When the BiZr (0 4 1) surface [Cmcm] is calculated with r2SCAN meta-GGA, the surface energy is 0.84 J/m².

We ran r2SCAN+rVV10 on Be2Te3Zn [Imm2] and found that its net magnetic moment is 0.00 μB per atom.

We ran r2SCAN+rVV10 on the BiNd2 (0 0 1) surface [I4/mmm] and found that its work function is 2.64 eV.

When the (100) surface of Pr2VO4(AsO4) [I-4m2] is calculated with the study of adsorption in HSE06+D4 (starting from r2SCAN's structures), the adsorption energy of OH by HSE06+D4 is 2.11 eV.